Calculated properties

mBJ run on Al3BGaN8Sc3 [Pm, No. 6] finished: m_h* (harmonic average over directions) = 1.628 m₀
DFT (LDA) run on AlGa2InS6 [R3, No. 146] (remark: doubtful: it includes the strain energy of another functional's geometry) finished: enthalpy of formation = -0.86 eV atom⁻¹
DFT-PBE run on TaNi3 [Pmmn], (100) surface, 4.3 Å film finished: workfunction = 4.89 eV
DFT-PBEsol run on KLaTi2O6 [I-42m] finished: calculated band-gap energy = 1.95 eV
DFT-r2SCAN run on I4LiNa3 [R-3m, No. 166], (10-10) face, film thickness 3.9 Å (remark: doubtful: it includes the strain energy of another functional's geometry) finished: surface formation energy = 0.22 J/m^2
PBE+D3(BJ) run on dyscrasite (Ag3Sb) [Pmm2, No. 25], substitutional Zn on the Ag site (site 3 of 3), with 16.7% zinc finished: density of states N(E) averaged over approximately E_F ± 0.4 eV = 0.328 states/eV per atom
HSE06@PBE run on GeSe6Sn2 [P-31m, No. 162], sheet, 3L finished: calculated minimum vertical band gap = 1.074 eV
PET-MAD-S 1.6 (machine-learned potential) run on C5GePbSi4Sn [Pm, No. 6] finished: polycrystalline transverse sound velocity = 4.082 km/s, Debye characteristic temperature from elastic data = 558.8 K